Calculations on Ir on the In site (IrIn) in bixbyite indium sesquioxide [#206] (charge +1, spin 1/2, on the In site with 6 O at a mean 2.18 Å, about Ci symmetry, nucleus: Ir with 6 O at 2.00 to 2.06 Å, part of the defect and with the most spin) with PBEsol on HSE06 geometries (remark: transition-metal guests' couplings missed their lab check; the orbital term is left out, and may be large; the isotropic part lacks core polarization) yield an axial ¹⁹³Ir hyperfine coupling b (A∥ = a + 2b) of -20.8 MHz.

With HSE06, we obtain for the Ir interstitial (Ir<sub>i</sub>) in alpha-quartz silicon dioxide (charge 0, spin 1/2, about C1 symmetry, nucleus: Ir with 2 O at 1.97 to 2.11 Å and 1 Si at 2.25 Å, part of the defect and with the most spin) (remark: transition-metal guests' couplings missed their lab check; the orbital term is left out, and may be large; the isotropic part lacks core polarization; in a test radical the isotropic part was over 25% off the all-electron value) an axial ¹⁹³Ir hyperfine coupling b (A∥ = a + 2b) of -13.6 MHz.